Calculated properties

We ran r2SCAN with HSE06 band edges on a H interstitial defect in Rb2NaAl6F21 (C2) (Δμ at the growth limit of lowest defect ΔH_f) (remark: By its imaginary polar vibration the perfect crystal would distort at 0 K, and these numbers are for the undistorted form) and found that its formation energy with Fermi level at valence band top (charge +1) is -3.50 eV, its formation energy with Fermi level at valence band top (charge 0) is 3.35 eV and its formation energy with Fermi level at valence band top (charge -1) is 10.27 eV.

We ran r2SCAN+rVV10 with HSE06 band edges on O-site F in Te2SeO7 (Pmn21) (2a site at x = 0, y = 0.1, z = 0.13, in equilibrium with the competing phases the host would decompose into) and found that its formation energy with Fermi level at valence band top (charge +1) is -0.62 eV and its formation energy with Fermi level at valence band top (charge -1) is 2.40 eV.